Simulation summary

According to r2SCAN, ZnMgGeS4 in I-4, #82 (under uniaxial strain of +1.2% in the [110] direction) has a ΔE vs. the undeformed cell of 0.641 meV/atom and a σ (uniaxial, tension positive) of 0.785 GPa.
At the r2SCAN level, InGaAlBN4 in I-4 shows a highest zone-center phonon frequency of the computed cell of 757.5 1/cm.
According to r2SCAN, ordered SnS0.5Se1.5 in C2, #5 has a calculated band gap of 1.8 eV.
According to PBEsol, Mg5SSeTe3 in R3m, #160 has a heat of formation of -1.0 eV/atom.
According to N12, Cu2AuIr in R3m, #160 has a density of states within about 0.2 eV of the Fermi energy of 0.644 states/eV per atom and an average Fermi velocity of 4.307 10⁵ m/s.
According to HSE06, Hf3Si4C7 in R3m, #160 (remark: doubtful) has a hole eff. mass (directional harmonic avg.) of 0.665 m_e.
At the rev-vdW-DF2 level, Rh2TaZr in P4/mmm, #123 (remark: without LO-TO splitting) shows a maximum zone-center phonon frequency (no LO-TO splitting) of 187 1/cm.
At the PBEsol level, V2WNbGe2 in P4mm, #99 (remark: doubtful: the cell is unstable against strain in DFT) shows an elastic constant C11 of 199.2 GPa, an elastic constant C12 of 274.8 GPa, an elastic constant C13 of 149.5 GPa, an elastic constant C33 of 368.7 GPa and an elastic constant C44 of 74.43 GPa.
According to PET-OMat-S (machine-learned potential), SnGeSi2O8 in Immm has an average volume per atom of 10 Å^3/atom.
According to PBEsol, AuRbCs3Br3 in Amm2, #38 (remark: doubtful) has a hole eff. mass (directional harmonic avg.) of 2.047 m_e.
At the PET-MAD-S 1.6 (machine-learned potential) level, Mo4W2TaHf in P4/mmm, #123 shows a min. optical phonon freq. at Γ (imag. as negative) of 99.93 1/cm.
At the HSE06 level, Rh3Y2LaC6 in C2, #5 shows an average volume per atom of 14 Å^3/atom.
According to Hartree-Fock, IrAgK2Cl6 in P-3m1, #164 (under uniaxial strain of +1% in the [1-100] direction) has a min. optical phonon freq. at Γ (imag. as negative) of -47.55 1/cm.
According to PBEsol, BeMgPH in P3m1, #156 has a min. optical phonon freq. at Γ (imag. as negative) of 175.1 1/cm.
According to PET-OMAD-S+D3(BJ) (machine-learned potential), ordered Sn0.125Si0.875C in P-4m2, #115 has a bulk elastic modulus of 209 GPa.
According to PBEsol, CoRbSe2 in I-4m2, #119 has a min. optical phonon freq. at Γ (imag. as negative) of 83.57 1/cm.